Computed values

the NaAl₆Sb₇Te₈Cl₂₄ (010) surface (space group P1, no. 1) was studied in r2SCAN+rVV10 (remark: may be polar), where its surface energy equals 0.21 J/m².